Calculated properties

## Sr2TiSnO6 (space group Fm-3m, cubic), -2.4% axial strain along [110] at fixed cross-section
PBE results
calculated E_g^dir: 3.180 eV

## Hf2GeO6 (space group P-3m1, trigonal)
PBE0@PBE results
calculated E_g^dir: 4.640 eV